DFT results

COSe [R3m]
functional: SevenNet-l3i5+D3(BJ) (machine-learned potential)
formation energy: -0.26 eV per atom

Mg₂HfO₄ [C2/m]
functional: r2SCAN meta-GGA
conduction-band effective mass: 0.55 m0

TaNb9 [P4/mmm], +2% biaxial strain in the (001) plane
functional: DFT-LDA
remark: doubtful: the k-mesh, or the interpolation on it, may be too coarse
electronic density of states near the Fermi level (within about 0.2 eV): 1.605 states/eV per atom

FeCoCl₃I [P1]
functional: GGA-PBEsol
maximum atom-resolved spin moment: 3.390 Bohr magnetons

Ta₃Ru₃Cu₄ [P3m1]
functional: GGA-PBEsol
mean atomic volume: 14.2 A^3/atom

Ta₃Pt [Cmmm], pressure: 8 GPa
functional: r2SCAN+rVV10
mean atomic volume: 16.6 A^3/atom

Zn4SiGeO8 [C2/m]
functional: GGA-PBEsol
formation energy: -1.82 eV per atom

Y₄Ru₄Ga [C2/m]
functional: SevenNet-0 (machine-learned potential)
remark: without LO-TO splitting
highest-frequency Γ mode without LO–TO splitting: 218 cm-1

Cd3Mg3TeS3Se2 [Cm]
functional: GW (G0W0@r2SCAN)
theoretical minimum direct band gap: 2.636 eV

CdHg₅S₅Se [P3m1]
functional: GGA-PBEsol
arithmetic mean of the Voigt and Reuss shear moduli: 15.44 GPa
polycrystalline Young's modulus (Hill): 42.55 GPa
elastic stiffness constant C11: 80.33 GPa
elastic stiffness constant C12: 51.36 GPa
elastic stiffness constant C13: 42.35 GPa
elastic stiffness constant C33: 91.22 GPa

Ge3SnHf2O9 [P4/mmm], at 1.5 GPa
functional: r2SCAN meta-GGA
hole conductivity effective mass (directional harmonic mean): 1.654 m0

ScCoC [P4₂/mmc], spin-unpolarized
functional: GGA-PBEsol
mean atomic volume: 12.5 A^3/atom

Hf2Rh2Zn [Immm], on the lattice of Hf2Co2Zn
functional: r2SCAN meta-GGA
reflectance R at λ = 589 nm: 53.42 %
real part of the complex refractive index at 589 nm: 2.635
k (589 nm): 3.068
real part of the complex refractive index at 193 nm: 1.694
k (193 nm): 2.308

Nb₃Au₂ [I4/mmm], +3% [001] uniaxial strain, lateral dimensions fixed
functional: WC
electronic density of states near the Fermi level (within about 0.2 eV): 0.734 states/eV per atom

Hf₂Nb₂C₃ [C2/m]
functional: PET-MAD-S 1.6 (machine-learned potential)
arithmetic mean of the Voigt and Reuss shear moduli: 133.9 GPa
polycrystalline Young's modulus (Hill): 326.6 GPa
Poisson's ratio (Hill): 0.220
longitudinal wave speed cL in a polycrystal: 6.019 km s⁻¹
aggregate shear-wave velocity VS: 3.608 km s⁻¹
Debye characteristic temperature from elastic data: 501.0 K

Al₄BAs₅ [I4̄m2]
functional: GFN1-xTB (tight binding)
elastic stiffness constant C44: 15.92 GPa
Poisson's ratio (Hill): 0.366
Vickers hardness HV from an empirical formula: 3.496 GPa
longitudinal wave speed cL in a polycrystal: 5.149 km s⁻¹
aggregate shear-wave velocity VS: 2.367 km s⁻¹
Debye characteristic temperature from elastic data: 293.4 K

chalcopyrite magnesium silicon phosphide, uniaxial strain ε = -3% along [110]
functional: GW (G0W0@r2SCAN)
theoretical energy gap: 2.32 eV
lab value: unstrained MgSiP2 (chalcopyrite, I-42d): band gap 2.03 eV (298 K, pseudodirect, E perpendicular to c, photoconductivity)

triiron nitride [P6̄m2]
functional: HLE17
theoretical energy gap: 0.00 eV

CrMn₂Cu [Fm3̄m]
functional: PBEsol+DMFT
long-time d-shell moment in the paramagnet (maximum over sites): 3.506 Bohr magnetons
largest instantaneous d-electron local moment: 3.718 Bohr magnetons

Ca₄Ni₄Si₃Ge [R3], +1.5% (0001) biaxial strain
functional: DFT-LDA
electronic density of states near the Fermi level (within about 0.4 eV): 0.404 states/eV per atom

Ta6Zr6PdPt3 [R3], on the lattice of Ta6Nb6PdPt3
functional: r2SCAN meta-GGA
electronic density of states near the Fermi level (within about 0.4 eV): 0.606 states/eV per atom

TaTiNi2 [P4/mmm]
functional: r2SCAN meta-GGA
electronic density of states near the Fermi level (within about 0.2 eV): 1.298 states/eV per atom
Fermi velocity averaged over the Fermi surface: 3.046 10⁵ m/s

Co2PtNi3 [P3m1], -3.6% biaxial strain in the (0001) plane
functional: AM05
magnetic moment: 0.90 Bohr magnetons per atom

Na2IrF6 [P-31m], +0.5% biaxial strain in the (0001) plane
functional: r2SCAN meta-GGA
magnetic moment: 0.11 Bohr magnetons per atom

Ba₂IrCuO₆ [I4/m]
functional: vdW-DF-C09
remark: doubtful: a missing or small moment may come from starting with too little spin, or none
magnetic moment: 0.00 Bohr magnetons per atom

LaSb2 [P4/nmm]
functional: GGA-PBEsol
crystal density: 7.253 g/cm³
average nearest-neighbor distance: 3.204 Å
lattice parameter a: 4.523 Å
unit cell dimension c: 8.561 Å
La-site bond length averaged over the 9 nearest neighbours: 3.299 Å

Bi3RuAl2O9 [P-3m1]
functional: GGA-PBEsol
mean atomic volume: 11.2 A^3/atom

TaCoNiPt [F4̄3m]
functional: GGA-PBEsol
formation energy: -0.30 eV per atom

TiAu2 [I4/mmm], +3.6% shear strain between [100] and [001]
functional: PBEsol+DMFT
long-time d-shell moment in the paramagnet (maximum over sites): 0.384 Bohr magnetons
largest instantaneous d-electron local moment: 1.681 Bohr magnetons
quasiparticle mass renormalization: 1.436

Nb₂Re₂S₇Te [Pm]
functional: r2SCAN+D3(BJ)
conduction-band effective mass: 1.28 m0

La3YSc2O9 [P3m1], on the lattice of La3YLu2O9
functional: HSEsol
theoretical energy gap: 4.88 eV

C6H12O2 [P-1]
functional: DD-RSH-CAM
theoretical energy gap: 10.74 eV